DFT results

stannite-type CuZn2InSe4, neutral Se vacancy, Se-rich chemical potentials
functional: HSE06
defect formation energy: 2.9 eV

HgGa4As4Se (space group R3m), neutral Se vacancy, Se-rich chemical potentials
functional: r²SCAN+rVV10
defect formation energy: 1.5 eV

LaAlTeO6 (space group P-31c), neutral O vacancy, O-rich
functional: r2SCAN
defect formation energy: 3.4 eV

AgCuZnSiTe4 (space group I-4), neutral Cu vacancy, Cu-rich chemical potentials
functional: r²SCAN+rVV10
defect formation energy: 0.1 eV

YPd2O4 (space group I41/a), neutral O vacancy, O-rich chemical potentials
functional: r2SCAN
defect formation energy: 2.5 eV

ThPtAl3 (space group I4mm), neutral Al vacancy, Al-rich
functional: r2SCAN
defect formation energy: 2.3 eV

SrCd2P2 (space group P-3m1), neutral Cd vacancy, Cd-rich chemical potentials
functional: r2SCAN
defect formation energy: 2.1 eV

Mg2NiIrO6 (space group R3), neutral O vacancy, O-rich chemical potentials
functional: r²SCAN+U
defect formation energy: 3.2 eV

CuCd2InS4 (space group I-42m), neutral Cu vacancy, Cu-rich chemical potentials
functional: r2SCAN
defect formation energy: 0.9 eV

Fe2CoAl4 (space group I4/mmm), neutral Co vacancy, Co-rich chemical potentials
functional: r2SCAN
defect formation energy: 0.4 eV

Li4Mn2Si3O10 (space group C2/c), neutral O vacancy, O-rich chemical potentials
functional: r²SCAN+U
defect formation energy: 5.6 eV

Na6TlI8 (space group Fm-3m), neutral I vacancy, I-rich
functional: r²SCAN+rVV10
defect formation energy: 0.9 eV

Ta4AlC3 (space group P63/mmc), neutral Al vacancy, Al-rich
functional: r2SCAN
defect formation energy: 1.9 eV

Ti2V2SiC3 (space group P63/mmc), neutral Si vacancy, Si-rich
functional: r2SCAN
defect formation energy: 1.2 eV

Y2ZnS4 thiospinel, neutral S vacancy, S-rich chemical potentials
functional: r2SCAN
defect formation energy: 3.3 eV

AgCu2SbSe4 (space group I-42m), neutral Cu vacancy, Cu-rich
functional: r2SCAN
defect formation energy: 0.5 eV

Zn2Ge2SbP3 (space group C2), neutral Zn vacancy, Zn-rich
functional: r²SCAN+rVV10
defect formation energy: 2.4 eV

Ni4Ta2O9 (space group P-3c1), neutral O vacancy, O-rich chemical potentials
functional: r2SCAN
defect formation energy: 5.1 eV

NdCuAg (space group C2/m), neutral Cu vacancy, Cu-rich chemical potentials
functional: r2SCAN
defect formation energy: 0.6 eV

Y2Mo4O15 (space group P21/c), neutral Mo vacancy, Mo-rich chemical potentials
functional: r2SCAN
defect formation energy: 11.1 eV

AlTi3N2 MAX phase, neutral Al vacancy, Al-rich chemical potentials
functional: r2SCAN
defect formation energy: 3.5 eV

Li5RhZn2 (space group R-3m), neutral Zn vacancy, Zn-rich
functional: r2SCAN
defect formation energy: 0.9 eV

PdGeS (space group Pca21), neutral S vacancy, S-rich chemical potentials
functional: r²SCAN+rVV10
defect formation energy: 2.8 eV

Cs4RhO5 (space group I4), neutral O vacancy, O-rich chemical potentials
functional: r2SCAN
defect formation energy: 0.8 eV

wurtsalt ZnZrN2, neutral Zn vacancy, Zn-rich chemical potentials
functional: r2SCAN
defect formation energy: 3.7 eV

Dy2InSe (space group P63/mmc), neutral In vacancy, In-rich chemical potentials
functional: r2SCAN
defect formation energy: 2.3 eV

Bi6MoO12 (space group R-3), neutral O vacancy, O-rich chemical potentials
functional: r2SCAN
defect formation energy: 3.1 eV

MgCdZn2Te4 (space group I-4), neutral Zn vacancy, Zn-rich
functional: r²SCAN+rVV10
defect formation energy: 2.9 eV

Na2Au3Ga5 (space group Cmc21), neutral Na vacancy, Na-rich
functional: r2SCAN
defect formation energy: 1.2 eV

Ag2Cd(CO3)2 (space group R-3), neutral O vacancy, O-rich chemical potentials
functional: HSE06
defect formation energy: 3.5 eV

rock-salt zirconium nitride (space group Fm-3m), neutral N vacancy, N-rich chemical potentials
functional: r2SCAN
defect formation energy: 3.6 eV

Ca2InN (space group Cmcm), neutral In vacancy, In-rich chemical potentials
functional: r2SCAN
defect formation energy: 1.4 eV